Calculated properties

orthorhombic Ga2Al2PAs3 (space group Fmm2), (001) biaxial strain, ε = +0.75% by r²SCAN+D4 -> energy relative to the unstrained cell 0.978 meV/atom, mean in-plane stress, positive in tension 0.942 GPa
cubic Ba2TlTaO6 (space group Fm-3m), ε = +1.6% along [001], all other strain components zero by DFT (r2SCAN) -> energy relative to the unstrained cell 2.651 meV/atom, uniaxial stress, positive in tension 3.430 GPa